Task: estimate the HSE06 result for HgAg2GeTe3S (space group Cm, monoclinic).
Answer: calculated Eg (direct) 0.75 eV

Task: estimate the r2SCAN+U result for nickel palladium oxide (NiPd4O5) (space group P4_2/m, tetragonal).
Answer: mass density 7.70 g/cm^3 and E_hull (compound itself excluded from the hull) 30 meV/atom